{"compound": "BiMg2", "space_group": "Amm2, No. 38", "method": "DFT-r2SCAN", "N(E) within ~0.2 eV of EF [states/eV per atom]": 0.362}